formula  system  theory  remark  result
clean (100)-oriented TiN surface  reaction MoF6 → MoF6* (between the inhibitors) at a full inhibitor layer of ethanol (bound by EtOH → C2H5O* + ½ H2; 6.7 per nm²), 1.78 nm² cell, gas at 10 Pa  transition-state theory on r2SCAN+rVV10  not checked against measurements; each molecule is taken to wait as the bound ion; from a constrained structure, not a true saddle; the top may be a constrained point on the way into the layer; with estimated vibrations  log10 of the reverse rate constant in s⁻¹ (400 °C) -0.1
bare W(110)  reaction Hf(OiPr)4 → C12H27HfO4* + H* (by C-H scission; Hf(OiPr)4 = tetraisopropoxohafnium) at a full inhibitor layer of butanethiol (bound by BuSH → C4H9* + S* + ½ H2; 2.7 per nm²), less one molecule per cell,, 1.48 nm² cell, gas at 10 Pa  transition-state theory on r2SCAN+rVV10  not checked against measurements; a higher saddle may lie on the way; an unconfirmed saddle; no path to this product was searched; the inhibitors move aside, over an unknown barrier; with estimated vibrations  log10 of the reverse rate constant in s⁻¹ (250 °C) -0.8
clean Ru(0001)  reaction MoO2Cl2 → MoOCl2* + O* at a full inhibitor layer of trimethoxy(propyl)silane (bound by Si(nPr)(OMe)3 → SiC6H15O3* + ½ H2; 1.9 per nm²), 1.57 nm² cell, gas at 10 Pa  transition-state theory on r2SCAN+rVV10  not checked against measurements; from a constrained structure, not a true saddle; the inhibitors move aside, over an unknown barrier; the top may be a constrained point on the way into the layer; with estimated vibrations  log10 of the reverse rate constant in s⁻¹ (400 °C) 1.7